crystal  case  method  remark  result
bare InAs (110) substrate  W atom (in F5W; bonded to 5 F, and to As of the surface) of the adsorbed product of the step WF6 → WF5* + F*, areal coverage of 0.64 per square nanometer  r2SCAN+rVV10  the product may have lower forms  length of the shortest tungsten–fluorine bond 1.83 Å; d_max(W–F) 1.91 Å; length of the W-As bond to the substrate 2.49 Å; vertical distance above the highest heavy atom of the adsorbate-free surface 1.6 Å
Ba5Ti4O13 (Ruddlesden-Popper)  stress-free, space group Fmm2, the ideal Ruddlesden-Popper cell's axes a ≤ b  LDA  the same calculation in PBEsol on the r2SCAN+rVV10 structure missed its lab check  high-frequency dielectric constant along a 5.94; high-frequency dielectric constant along b 5.94; optical-frequency dielectric constant for E ∥ c 5.90
monoclinic hafnium oxide  magnesium–fluorine defect pair (MgHf–FO), charge 0, spin 1/2, on the O site with 3 Hf at a mean 2.08 Å, about C1 symmetry, nucleus: Mg with 1 F at 2.07 Å and 6 O at 2.13 to 2.40 Å, part of the defect, 2.17 Å from the atom with the most spin  DD-PBE0 on HSE06 geometries  this charge is never the stable one  ²⁵Mg nuclear quadrupole coupling constant -4.82 MHz; net spin within the atom's Voronoi cell -0.003 electrons
rutile titanium dioxide  substitutional cobalt impurity at the titanium site (CoTi), N↑ − N↓ equivalent to 3 μB at q = +2 and 2 μB at q = +1  DD-r2SCAN  the same atoms are lower as another defect; one charge is never the lowest (negative U); depends on the cell's size; the host also self-traps holes; such values missed their lab check  vertical excitation energy from the VBM to the defect level, initial charge state +2 1.73 eV